Simulation summary

- W2TaMoSe8, two-dimensional crystal: SevenNet-l3i5 (machine-learned potential) heat of formation -0.7 eV per atom
- orthorhombic Sc2PBr2Cl (space group #47): DFT-PBE heat of formation -1.4 eV per atom